DFT results

At the r2SCAN+U, harmonic level, tetragonal SrMoO$_4$ (element: Sr) shows a one-dimensional root-mean-square displacement of strontium at 298 K from r2SCAN+U of 0.086 Å.